Calculations on the (110) facet of tetragonal GaInIr2 (space group P4/mmm, No. 123) (12.6-Å-thick slab) with r²SCAN yield an average nearest-neighbor distance ⟨dNN⟩ of 2.627 Å, a z_max − z_min of the slab's atomic positions of 11.11 Å and a shortest interatomic contact of 2.525 Å.

With GGA-PBEsol, we obtain for the (100) surface of Ca4Pd2N (space group I4/mmm) (7.0 Å film) an average nearest-neighbor distance ⟨dNN⟩ of 2.529 Å, a z_max − z_min of the slab's atomic positions of 5.052 Å and a shortest interatomic contact of 2.336 Å.

Calculations on a 2D form of orthorhombic platinum disulfide (space group Pbca, No. 61) (number of layers: 3) with r²SCAN+rVV10 yield an average nearest-neighbor distance ⟨dNN⟩ of 2.182 Å, a thickness between the outermost atoms of 9.325 Å and a mean interlayer spacing ⟨d⟩ of 4.016 Å.

Calculations on the (010) facet of monoclinic AgAuS2 (space group C2/m, No. 12) (7.2-Å-thick slab) with r²SCAN yield an average nearest-neighbor distance ⟨dNN⟩ of 2.375 Å, a z_max − z_min of the slab's atomic positions of 6.916 Å and a shortest interatomic contact of 2.332 Å.

With r²SCAN, we obtain for the (101) surface of BaCaPt (space group P4/nmm) (12.2 Å film) an average nearest-neighbor distance ⟨dNN⟩ of 3.026 Å, a z_max − z_min of the slab's atomic positions of 11.85 Å and a shortest interatomic contact of 2.704 Å.

Calculations on the (010) facet of monoclinic C4HfMoTi2 (space group C2/m, No. 12) (4.6-Å-thick slab) with r²SCAN yield an average nearest-neighbor distance ⟨dNN⟩ of 2.082 Å, a z_max − z_min of the slab's atomic positions of 3.266 Å and a shortest interatomic contact of 2.037 Å.

Calculations on the (10-10) surface of Li3CeSb2 (space group P-3m1) (11.8 Å film) with GGA-PBEsol yield an average nearest-neighbor distance ⟨dNN⟩ of 2.779 Å, a z_max − z_min of the slab's atomic positions of 10.77 Å and a shortest interatomic contact of 2.663 Å.

Calculations on a sheet of NbSn2PtS8 (space group P2/m) (2 layers) with r²SCAN+D3(BJ) yield an average nearest-neighbor distance ⟨dNN⟩ of 2.434 Å, a thickness between the outermost atoms of 8.613 Å and a mean interlayer spacing ⟨d⟩ of 5.754 Å.